r²SCAN run on Y2CoGe4 (Amm2) finished: density of states at the Fermi energy = 0.44 per eV per atom